{"formula": "Al3GaN4", "case": "sheet", "xc": "PBE", "remark": "doubtful: the cell and its end members may not have kept one structure", "energy of mixing from AlN and GaN as such sheets [meV/atom]": 2.989}